We ran PBEsol+DMFT on Ti2AlSb3 (space group P-4m2) and found that its largest lasting moment of a d shell in the paramagnet is 0.137 μB, its largest instantaneous moment of a d shell is 1.663 μB and its mass enhancement of the quasiparticles is 1.157.